Simulation summary

elemental silver (Ag) (Fm-3m, no. 225), iron replacing silver at the pure edge (1/2)⟨110⟩ dislocation, dislocation with b = 1/2⟨110⟩ lying along ⟨112⟩ in the (111) slip plane, defect–image distance 9.9 Å along the line by PBEsol -> distance between Fe and its closest neighboring atom in the bulk 2.82 Å, net charge on the iron atom from Löwdin population analysis, in the bulk 0.31 e, Hirshfeld-projected atomic moment of iron at a bulk site, away from the dislocation 3.00 μ_B
gallium(III) arsenide (GaAs) (F-43m, no. 216), Ga-site Fe at the As core of the vacancy-type Frank partial dislocation, Burgers vector b = 1/3⟨111⟩, dislocation line ∥ ⟨110⟩, stacking fault plane (111), most stable core found, defect spacing along the line 16.0 Å by r²SCAN -> d_min(Fe–X) in bulk, X = any neighboring atom, charge state -1 2.42 Å, Löwdin charge of Fe in the bulk, charge state -1 0.96 e, Hirshfeld magnetic moment of Fe in the bulk in charge state -1 3.33 μ_B